Mg2CuInSe4 (space group P1), P1 order with 54% unlike pairs
functional: HSE06
remark: doubtful: it includes the strain energy of another functional's geometry
ΔE relative to the Cm ordered structure (46% unlike pairs): 15.84 meV/atom